Simulation summary

* Mg$_3$Zn$_2$CdTe$_6$ (P31m): PET-OMat-S (machine-learned potential) shear modulus (Hill average) 14.77 GPa, Young's modulus (Hill average) 38.99 GPa, highest zone-centre vibration of the computed cell 248.3 cm⁻¹, energy of mixing from MgZnTe2 and MgCdTe2 in the P3m1 structure -3.161 meV/atom, Poisson's ratio (Hill average) 0.320, longitudinal speed of sound in a polycrystal 3.515 km/s
* Se (P3$_1$21), Bi on a lattice site, doped at 1 in 27, biaxially strained by -2.25% in the (0001) plane: GGA-PBEsol lattice constant a 3.974 Å, lattice constant c 5.204 Å, mean distance from the doped site to its 2 nearest neighbours 2.745 Å, change in volume per atom 0.621 %
* ordered PtGe$_{0.5}$Si$_{0.5}$ (Pmma), (100)-oriented surface, slab thickness = 7.5 Å: WC (remark: doubtful: it includes the strain energy of another functional's geometry) surface energy 0.98 J/m²
* NbMoAl$_{10}$ (R$\bar{3}$), Ga incorporated on the Al sublattice (next to 9 Al and 3 Mo), on 1 of 40 sublattice sites: GGA-PBE lattice constant a 5.006 Å, lattice constant c 26.45 Å, mean distance from the doped site to its 12 nearest neighbours 2.833 Å, change in volume per atom 0.082 %
* ordered Si$_{0.5}$Ge$_{0.25}$Sn$_{0.25}$ (P3m1), (11$\bar{2}$0)-oriented surface, hydrogen-terminated film, 6.1 Å thick: GGA-PBE ionization potential 5.04 eV
* FeCoSi$_4$ (R$\bar{3}$m), (11$\bar{2}$0)-oriented surface, slab thickness = 5.6 Å: MACE-MPA-0 (machine-learned potential) surface energy 1.51 J/m²
* GaAl$_2$Sb$_3$ (Imm2): HSE06@PBE calculated smallest direct gap 1.532 eV
* Ge2Sb2Te5 (Cm), (010) surface, 12.0 Å film: PW91 electron affinity 4.12 eV
* Co$_3$Si$_2$ (P$\bar{6}$m2), (11$\bar{2}$0)-oriented surface, slab thickness = 5.6 Å: GGA-PBEsol density of states within about 0.2 eV of the Fermi level 1.112 states/eV per atom, spin polarisation near the Fermi level -31.94 %
* antifluorite Li2S (Fm-3m), (110) surface, 8.1 Å film: HSE ionization potential 6.11 eV
* CoFe (Cmmm), (010) surface, 15.9 Å film: GGA-PBEsol surface energy 2.63 J/m²
* HfSn3O8 (C222), neutral Sn vacancy (site 2 of 2), 36-atom cell: r2SCAN+rVV10 net spin moment of the cell 4 μB, largest spin moment on one atom 0.815 μB
* RuFeCoSi (F-43m), (110) surface, 4.0 Å film: LDA calculated band gap 0.00 eV
* WSn$_2$ (P6$_2$22): GGA-PBE lattice constant a 5.251 Å, lattice constant c 7.521 Å, density 11.69 g/cm³, mean distance to the nearest neighbour 2.924 Å, shortest distance between two atoms 2.924 Å
* Ti3NbLi4 (Im-3m): SevenNet-0 (machine-learned potential) volume 14.2 Å³ per atom
* NbW$_2$CN$_2$ (C2), neutral W vacancy, 24 atoms per supercell: GGA-PBEsol mean outward shift of the defect site's first shell of neighbours 0.111 Å, largest shift of a host atom 0.138 Å
* cubic Laves phase NbCr$_2$, neutral antisite Nb on the Cr sublattice, Cr-rich case, periodic cell with 24 atoms: TPSS (remark: doubtful: it includes the strain energy of another functional's geometry) formation energy 0.89 eV
* TiNbAlC (P$\bar{6}$m2), neutral C vacancy, 32-atom supercell, referenced to the pure elements: r²SCAN formation energy 3.35 eV
* HfZrO$_2$STe (P2$_1$): MACE-MPA-0 (machine-learned potential) bulk modulus 111 GPa
* ordered Hf$_{0.5}$Ti$_{0.5}$O$_2$ (P2$_1$), (100)-oriented surface, slab thickness = 14.8 Å: PBE+U (remark: doubtful: it includes the strain energy of another functional's geometry) surface energy 1.36 J/m²
* wurtzite CdSe (P63mc), (10-10) surface, 11.2 Å film: GGA-PBEsol electron affinity 4.54 eV [measured: CdSe (hexagonal, P63mc): electron affinity = 4.95 eV]
* alpha-GeTe (R3m), (11-20) surface, 10.6 Å film: HSEsol calculated band gap 0.97 eV [measured: bulk GeTe (R3m): optical gap = 0.5 eV]
* Li4I3Cl (Pm-3m): PET-OMAD-S (machine-learned potential) volume 23.7 Å³ per atom
* ordered MoS$_{1.5}$Se$_{0.5}$ (Pm), 2D sheet, layer count 2: rVV10 cleavage energy 0.48 J/m²